formula  space group  functional  remark  result
Co2AlTi  P4/mmm, tetragonal  EAM (force field)  -  maximum zone-centre vibrational frequency of the computational cell 337.9 cm-1; mixing enthalpy with respect to Pm-3m TiCo and Pm-3m AlCo 9.306 meV atom⁻¹
ordered Ba0.4Sr0.4Ca0.2O  Cm, monoclinic  hybrid DFT (HSE06)  -  maximum zone-centre vibrational frequency of the computational cell 367.0 cm-1
PbInI2Br  Cm, monoclinic  hybrid DFT (HSE06)  -  maximum zone-centre vibrational frequency of the computational cell 137.4 cm-1
W2O2I7Br  P1  r2SCAN+rVV10  -  maximum zone-centre vibrational frequency of the computational cell 815.7 cm-1; mixing enthalpy with respect to I4 WOBr4 and I4 WOI4 1.389 meV atom⁻¹
Pb3SrO4  Pm, monoclinic  rVV10  -  maximum zone-centre vibrational frequency of the computational cell 348.0 cm-1
Si  P43212  DFT (r2SCAN)  -  maximum zone-centre vibrational frequency of the computational cell 506.7 cm-1
ScSrBaSbO6  Cm, monoclinic  hybrid DFT (HSE06)  -  maximum zone-centre vibrational frequency of the computational cell 789.0 cm-1
PoTe3Cl4  Cm, monoclinic  r2SCAN+D3(BJ)  -  maximum zone-centre vibrational frequency of the computational cell 300.5 cm-1; mixing enthalpy with respect to C2/m PoCl and C2/m TeCl -2.033 meV atom⁻¹
Fr2PdPtH4  Amm2  hybrid DFT (HSE06)  -  maximum zone-centre vibrational frequency of the computational cell 2029 cm-1; mixing enthalpy with respect to Cmcm FrPdH2 and Cmcm FrPtH2 -40.63 meV atom⁻¹
Bi3In3S2Se2Te5  Cm, monoclinic  PET-MAD-S 1.6+D3(BJ) (machine-learned potential)  -  maximum zone-centre vibrational frequency of the computational cell 262.0 cm-1
ordered RbVBr1.5Cl1.5  Pm, monoclinic  DFT-PBEsol  not the ground state  maximum zone-centre vibrational frequency of the computational cell 324.2 cm-1
hafnium(IV) sulfide  Pbcn, orthorhombic  PET-OMAD-S (machine-learned potential)  -  maximum zone-centre vibrational frequency of the computational cell 404.1 cm-1